Computed values

1. I-42d MgGeAs2(110)/I-42d CdSiAs2(110) heterojunction: HSE06 (remark: not checked against measurements) VBO (MgGeAs2 relative to CdSiAs2) -0.10 eV, CBO (MgGeAs2 relative to CdSiAs2) -0.04 eV